First-principles data

According to PBEsol, with HSE06's band energies, GaIrTaLi (space group F-43m) (carriers: electrons) has a CB valley factor of 3.0.